Simulation summary

| formula | symmetry | case | theory | remark | conduction-band effective mass [m_0] |
|---|---|---|---|---|---|
| monoclinic BaTa2Se3S3 | Cm | - | optB88-vdW | - | 0.85 |
| monoclinic tantalum niobium vanadium sulfide TaNb2VS10 | Pm | - | rVV10 | - | 1.02 |
| tetragonal CsRbK2Ca4Sb4 | I4mm | - | AK13 | doubtful | 2.38 |
| monoclinic K2TiBr4I2 | C2/m | - | GGA-PBEsol | doubtful | 1.60 |
| Bi4TeSe5 | Cm | - | r2SCAN+rVV10 | - | 0.14 |
| monoclinic Bi3SbS2Se4 | Pm | - | r2SCAN+D3(BJ) | - | 0.16 |
| monoclinic LaTaN2O | P2_1/m | - | r2SCAN meta-GGA | - | 0.70 |
| Mg2Sn2GeO8 | C2 | - | MS2 | - | 0.31 |
| tetragonal Be2SnGeP4 | I-4 | - | TASK | - | 0.31 |
| rhombohedral germanium diiodide | R-3m | atomically thin sheet, 3 layers | HSE06 hybrid DFT | - | 0.22 |
| monoclinic Ba2SiTeS3 | Cc | - | r2SCAN meta-GGA | - | 1.00 |
| monoclinic SbGaO3 | Cm | - | HSE06 hybrid DFT | doubtful | 0.41 |
| Sr2SI2 | C2/m | - | r2SCAN+D3(BJ) | doubtful | 0.80 |
| tetragonal lead tin telluride Pb4SnTe5 | I4/mmm | - | GAM | - | 0.15 |
| monoclinic yttria | C2/m | - | r2SCAN meta-GGA | - | 0.80 |
| MgCN2 | I-42d | - | r2SCAN meta-GGA | - | 0.71 |